1. magnesium germanium nitride (P3m1), -2.25% biaxial strain parallel to (0001), zero out-of-plane strain: DFT-PBEsol (remark: doubtful) shortest N–neighbor distance in the first coordination shell 1.763 Å
2. In2Ga5AlN8 (Cm): DFT-PBEsol shortest N–neighbor distance in the first coordination shell 1.882 Å, distance from N to its farthest first-shell neighbor 2.159 Å
3. HfTi6N7 (C2/m): DFT (r2SCAN) shortest N–neighbor distance in the first coordination shell 2.072 Å, distance from N to its farthest first-shell neighbor 2.212 Å
4. GaAlB4N6 (Pm): DFT (r2SCAN) shortest N–neighbor distance in the first coordination shell 1.502 Å, distance from N to its farthest first-shell neighbor 1.685 Å
5. Ga3B3N5As (Cm): DFT-PBEsol shortest N–neighbor distance in the first coordination shell 1.377 Å, distance from N to its farthest first-shell neighbor 1.846 Å
6. Ge3Si3N8 (Pm): DFT-PBEsol shortest N–neighbor distance in the first coordination shell 1.731 Å, distance from N to its farthest first-shell neighbor 1.868 Å
7. Mo2WHfN4 (P2/m): DFT-PBE shortest N–neighbor distance in the first coordination shell 2.171 Å, distance from N to its farthest first-shell neighbor 2.255 Å
8. In2Sc2YN5 (Cm): DFT-PBE shortest N–neighbor distance in the first coordination shell 2.249 Å, distance from N to its farthest first-shell neighbor 2.464 Å
9. Ga5AlN5P (Cm): DFT-PBE shortest N–neighbor distance in the first coordination shell 1.931 Å, distance from N to its farthest first-shell neighbor 2.090 Å
10. HfTi3N4 (C2/m): DFT (r2SCAN) shortest N–neighbor distance in the first coordination shell 2.087 Å, distance from N to its farthest first-shell neighbor 2.226 Å
11. Ge2SiN4 (Cc): DFT-PBEsol shortest N–neighbor distance in the first coordination shell 1.745 Å, distance from N to its farthest first-shell neighbor 1.875 Å
12. Ti3ZrN4 (C2/m): DFT-PBE shortest N–neighbor distance in the first coordination shell 2.077 Å, distance from N to its farthest first-shell neighbor 2.237 Å
13. InSc5N6 (P2/m): DFT-PBE shortest N–neighbor distance in the first coordination shell 2.213 Å, distance from N to its farthest first-shell neighbor 2.345 Å
14. Hf3Si3N8 (C2): DFT (r2SCAN) shortest N–neighbor distance in the first coordination shell 1.694 Å, distance from N to its farthest first-shell neighbor 1.856 Å
15. Al2YScN4 (P2/m): DFT-PBEsol shortest N–neighbor distance in the first coordination shell 2.087 Å, distance from N to its farthest first-shell neighbor 2.298 Å
16. ZnGeN2 (P3m1), +0.75% biaxial strain in the (0001) plane: DFT-PBEsol (remark: doubtful) shortest N–neighbor distance in the first coordination shell 1.784 Å
17. Ga2In2N3As (Pm): DFT-PBE shortest N–neighbor distance in the first coordination shell 1.957 Å, distance from N to its farthest first-shell neighbor 2.271 Å
18. GaInN2 (Cm): DFT-PBEsol shortest N–neighbor distance in the first coordination shell 1.929 Å, distance from N to its farthest first-shell neighbor 2.182 Å
19. Al3Ga3In2N8 (Pm): DFT-PBEsol shortest N–neighbor distance in the first coordination shell 1.867 Å, distance from N to its farthest first-shell neighbor 2.179 Å
20. Zr2HfN3 (Cm): DFT (r2SCAN) shortest N–neighbor distance in the first coordination shell 2.262 Å, distance from N to its farthest first-shell neighbor 2.306 Å
21. Mg2GeSiN4 (Pc): DFT-PBEsol shortest N–neighbor distance in the first coordination shell 1.749 Å, distance from N to its farthest first-shell neighbor 2.110 Å
22. Al4GaBN6 (Cm): DFT-PBE shortest N–neighbor distance in the first coordination shell 1.578 Å, distance from N to its farthest first-shell neighbor 1.972 Å
23. Al2GaBN4 (Pm): DFT-PBE shortest N–neighbor distance in the first coordination shell 1.563 Å, distance from N to its farthest first-shell neighbor 2.006 Å
24. Nb4TiCN4 (C2/m): DFT (r2SCAN) shortest N–neighbor distance in the first coordination shell 2.132 Å, distance from N to its farthest first-shell neighbor 2.262 Å